compound	system	theory	remark	Si 2p binding energy shift from the defect-free crystal in the initial-state approximation, for one atom 2.8 Å from the defect centre (lower value of 2 site types at this distance) [eV]	Si 2p BE shift vs. defect-free bulk in the initial-state approximation (single atom 2.8 Å from the defect centre, higher-valued of 2 environments at this distance) [eV]	ΔEB(Si 2p) w.r.t. perfect bulk (initial-state approx., 1 atom, 2.9 Å from defect center) [eV]	initial-state Si 2p BE shift vs. the perfect crystal (avg. of 2 atoms, 3.1 Å from defect center) [eV]	ΔEB(Si 2p) w.r.t. perfect bulk (initial-state approx., 1 atom, 3.2 Å from defect center) [eV]	ΔEB(Si 2p) w.r.t. perfect bulk (initial-state approx., 1 atom, 3.8 Å from defect center) [eV]
c-Si	complex formed by Al at a substitutional site and Pt at a substitutional site, q = -1	r2SCAN meta-GGA	such values missed their lab check; the ground state's spin is unsure; one k-point can split like atoms by about 0.3 eV; the frozen core may make Si's shifts 10 to 20% too large	-0.21	-0.03	-0.84	-0.68	-0.83	-0.16